Calculated properties

Task: estimate the PBEsol on HSE06 bands+SOC result for chalcopyrite MgSiN2 (remark: doubtful).
Answer: electron mobility (∥ c, 300 K) 258.6 cm2/V·s

Task: estimate the PBEsol on HSE06 bands+SOC result for AlSiP (space group R3m) (remark: doubtful).
Answer: electron mobility (∥ c, 300 K) 144.4 cm2/V·s

Task: estimate the PBEsol on HSE06 bands+SOC result for GaBP2 (space group P-4m2) (at 8 GPa).
Answer: electron mobility (∥ c, 300 K) 2636 cm2/V·s and hole mobility within the (001) plane at room temperature 929.5 cm2/V·s